{"compound": "LaPdAl5", "space_group": "P4/mmm", "method": "DFT (PBEsol)", "lowest optical phonon at the zone centre (negative if imaginary) [cm⁻¹]": 120.2}
{"compound": "orthorhombic Ni₂CoAl₅", "space_group": "Imm2", "method": "DFT (PBEsol)", "volume [Å³/atom]": 12.6}
{"compound": "hexagonal NbCo₃B₂", "space_group": "P6/mmm", "method": "DFT (PBEsol)", "remark": "without LO-TO splitting", "highest zone-center phonon frequency [cm-1]": 746}
{"compound": "tetragonal Au₂CuP", "space_group": "P4/mmm", "method": "PET-MAD-S 1.6 (machine-learned potential)", "shear modulus (Hill average) [GPa]": 24.22, "Young's modulus (Hill average) [GPa]": 68.65, "elastic constant C11 [GPa]": 145.2, "elastic constant C12 [GPa]": 127.2, "elastic constant C13 [GPa]": 121.0, "elastic constant C33 [GPa]": 242.9}
{"compound": "C12H12Te4", "space_group": "C2/m", "system": "at 4.5 GPa", "method": "HSE06+D3", "volume [Å³/atom]": 11.1}
{"compound": "NiGaPb2O6", "space_group": "R3", "method": "DFT (PBEsol)", "formation energy [eV/atom]": -1.12}
{"compound": "monoclinic BaSrLaBiO₆", "space_group": "Cm", "system": "fixed BaSrLaTaO₆ cell", "method": "DFT (PBEsol)", "remark": "doubtful", "hole mass (harmonic mean over directions) [m_e]": 1.161}
{"compound": "tetragonal BaNaSeF", "space_group": "P4/nmm", "method": "HSE06 hybrid DFT", "mean electron effective mass [m_e]": 0.34}
{"compound": "CaCu5-type YCo₅", "system": "under uniaxial strain of +1.5% in the [112̄0] direction, other dimensions fixed", "method": "PET-OMat-S (machine-learned potential)", "energy relative to the unstrained cell [meV/atom]": 1.750, "uniaxial stress, positive in tension [GPa]": 2.666}
{"compound": "β-tungsten monocarbide", "system": "fixed TaC cell", "method": "BLYP", "density of states within about 0.2 eV of the Fermi level [states/eV per atom]": 0.629}
{"compound": "Pb5HgS6", "space_group": "C2/m", "system": "-0.8% biaxial strain in the (001) plane", "method": "r2SCAN meta-GGA", "volume [Å³/atom]": 25.6}
{"compound": "monoclinic C₁₄H₁₄Cl₂N₂O₄Pt", "space_group": "C2/c", "system": "under 6 GPa", "method": "HSE06+D3", "calculated smallest direct gap [eV]": 3.461}